First-principles data

At the HSE06 level, the (010) surface of SnSi3 (Imm2) (19.8 Å film, hydrogen-capped) shows a calculated direct band gap of 0.799 eV.
At the optB86b-vdW level, a thin (101)-oriented layer of W2Mo (slab thickness ca. 12 Å, Miller indices {310} in the underlying cubic lattice, V substitution at the outermost W positions) shows an E_vac − EF of 4.00 eV.
According to PBEsol+DMFT, a (001) slab of VAl12 (Im-3, no. 204) (11.3 Å slab) has a largest long-lived d-shell local moment in the paramagnetic state of 0.700 μB, a max. d-shell μ_inst of 2.070 μB and a quasi-particle mass in units of the bare band mass of 1.192.
At the r²SCAN level, neutral interstitial H (H_{i}) in Ca3Mg2Ag (C2/m, no. 12) (36-atom supercell, elemental reference states) shows an energy of formation of -0.45 eV.
According to r²SCAN, neutral interstitial H (H_{i}) in CsVS2O8 (P-3, no. 147) (36-site supercell) has a maximum host-atom displacement Δr_max of 0.263 angstrom.
At the HSE06 level, Sr2NiCu (R3m, no. 160) shows a DOS within ~0.2 eV of EF of 0.616 states/eV per atom and a Fermi-surface average of vF of 5.373 10⁵ m/s.
According to r²SCAN, the (110) surface of VWGe4 (C2/m) (12.2 Å film) has an average distance from each atom to its closest neighbor of 2.621 angstrom, a geometric slab thickness excluding atomic radii of 11.20 angstrom and a shortest interatomic contact of 2.564 angstrom.
According to HSE06+D3(BJ), a neutral W vacancy (next to 4 S and 2 Se) in TaW3S4Se4 (Imm2) (24-atom cell) has a DOS within ~0.4 eV of EF of 0.156 states/eV per atom.